r²SCAN+rVV10 run on TiN (100) on top of TaB (001) finished: work of separation = 2.32 J/m², shortest distance across = 2.19 Å, contact potential = -0.863 eV
r²SCAN+rVV10 run on MoSe2 (0001) on top of MgF2 (101) finished: work of separation = 0.278 J/m², shortest distance across = 3.10 Å, interface dipole = -0.0167 eV
r²SCAN+rVV10 run on LaBi (100) on top of KBr (100) (remark: this method failed a lab check: work of separation) finished: work of separation = 0.595 J/m²
r²SCAN+rVV10 run on TiAl3 (001) on top of Cr5B3 (001) finished: work of separation = 5.43 J/m², shortest distance across = 2.37 Å, contact potential = -1.11 eV
r²SCAN+rVV10 run on MgO2H2 (0001) on top of SrMg2N2 (0001) finished: work of separation = 1.38 J/m², shortest distance across = 1.03 Å, interface dipole = -1.59 eV
r²SCAN+rVV10 run on FePt (001) on top of NaBr (100) (remark: this method failed a lab check: work of separation) finished: work of separation = 0.569 J/m²
r²SCAN+rVV10 run on t-ZrO2 (101) on top of Cs2SnCl6 (111) finished: work of separation = 0.387 J/m², shortest distance across = 2.97 Å, interface dipole = 0.889 eV
r²SCAN+rVV10 run on MgNb2O6 (100) on top of CuBS2 (103) finished: work of separation = 0.975 J/m², shortest distance across = 1.89 Å, interface dipole = -1.89 eV
r²SCAN+rVV10 run on Al (100) on top of PtO2 (110) (remark: this method failed a lab check: work of separation) finished: work of separation = 4.12 J/m²
r²SCAN+rVV10 run on Fm-3m NaCl(110) on Fd-3m La2Zr2O7(110) finished: work of separation = 0.544 J/m², shortest distance across = 2.28 Å, interface dipole = 0.343 eV
r²SCAN+rVV10 run on hexagonal Co (10-10) on top of PbClF (001) (remark: this method failed a lab check: work of separation) finished: work of separation = 0.841 J/m²
r²SCAN+rVV10 run on Pmc21 AlGaN2(010) [wurtzite (10-10)] on P63/mmc MoTe2(0001) finished: work of separation = 0.480 J/m², shortest distance across = 3.35 Å, interface dipole = 0.186 eV